DFT results

1. Lu1 P2 Ru2 (I4/mmm): MS-PBEl ΔH_f -0.97 eV/atom
2. F4 H2 K2 Mg1 Zn1 (I4/mmm): HSE06 hybrid DFT ΔH_f -2.13 eV/atom
3. Ga1 Ir2 Ta1 (I4/mmm): r2SCAN meta-GGA ΔH_f -0.65 eV/atom
4. In1 N1 Y2 Zr1 (P4/mmm): r2SCAN meta-GGA ΔH_f -1.09 eV/atom
5. CsHg2GaSe4 (I222): SevenNet-0 (machine-learned potential) ΔH_f -0.59 eV/atom
6. C1 Hf1 Nb1 Sn1 (P3̄m1): SevenNet-l3i5 (machine-learned potential) ΔH_f -0.64 eV/atom
7. costibite CoSbS: MS2 (remark: doubtful: it includes the strain energy of another functional's geometry) ΔH_f -0.49 eV/atom
8. Cu1 Ga1 Ir1 Mg1 (F4̄3m): MACE-MPA-0 (machine-learned potential) ΔH_f -0.29 eV/atom
9. Ag1 K1 Mg1 S1 Se1 (P1̄): r²SCAN+D3(BJ) (remark: doubtful: it includes the strain energy of another functional's geometry) ΔH_f -1.12 eV/atom
10. TaNb3CN3 (P4mm): PET-OMat-S (machine-learned potential) ΔH_f -0.87 eV/atom
11. Ca1 Mo1 O4 (P2/c): DFT (PBEsol) (remark: doubtful: it relaxed to a cell whose proportions differ from the given one's by over 8%) ΔH_f -2.55 eV/atom [experimental value: Ca1 Mo1 O4 (I41/a): formation enthalpy = -372.3 kcal/mol, or -2.691 eV/atom (298 K)]
12. C2 F1 Hf3 (P3̄m1): r²SCAN+D3(BJ)-ATM ΔH_f -1.39 eV/atom
13. Cu3 Se2 Tl1 (C2/m): WC (remark: doubtful: it includes the strain energy of another functional's geometry) ΔH_f -0.17 eV/atom
14. S5 Se1 Zn6 (P6̄2m): WC (remark: doubtful: it includes the strain energy of another functional's geometry) ΔH_f -0.51 eV/atom
15. H6 Na2 Pd1 (Fm3̄m): optB88-vdW ΔH_f -0.21 eV/atom
16. In4P2BiSb (P-4m2): HSE06 hybrid DFT ΔH_f -0.17 eV/atom
17. Ge1 Si1 Ta1 (F222): SevenNet-l3i5 (machine-learned potential) ΔH_f -0.32 eV/atom
18. Ga6 Hf3 Ni2 Zr1 (R3m): r2SCAN meta-GGA ΔH_f -0.54 eV/atom
19. ordered ScTe₁.₇₅Se₀.₂₅ (Cm): BEEF-vdW ΔH_f -0.98 eV/atom
20. Cd3 Hf1 Mg3 O8 (C2/m): MACE-MPA-0 (machine-learned potential) ΔH_f -2.19 eV/atom
21. BaMgAg2Al2 (P-3m1): DFT (PBEsol) ΔH_f -0.24 eV/atom
22. Mo3 Re1 Se8 (P6̄m2): rVV10 ΔH_f -0.45 eV/atom
23. MgHg4S3Te2 (R3m): DFT-LDA (remark: doubtful: it includes the strain energy of another functional's geometry) ΔH_f -0.29 eV/atom
24. ordered Ta₀.₅Nb₀.₅N (Amm2): BEEF-vdW ΔH_f -1.03 eV/atom
25. ZrTiPbO2 (Cmcm): MACE-MPA-0 (machine-learned potential) ΔH_f -1.99 eV/atom
26. Cu1 Hf1 Li3 Zn1 (R3m): r2SCAN meta-GGA ΔH_f 0.10 eV/atom
27. SrZn3Si (I4mm): MS-PBEl ΔH_f -0.26 eV/atom
28. CsRb3Tl2Ag2Te4 (Pm): DFT-LDA ΔH_f -0.61 eV/atom
29. Nb1 Rh2 Ti5 (P4̄m2): DFT-LDA (remark: doubtful: it includes the strain energy of another functional's geometry) ΔH_f -0.43 eV/atom
30. Ga1 In1 S1 Se2 Te1 Zn1 (P1): WC ΔH_f -0.54 eV/atom
31. Co1 Ni1 P1 (P4/nmm): SevenNet-0 (machine-learned potential) ΔH_f -0.54 eV/atom
32. CrCu5 (P4/mmm): r²SCAN+rVV10 (remark: not the ground state; doubtful: it includes the strain energy of another functional's geometry) ΔH_f 0.17 eV/atom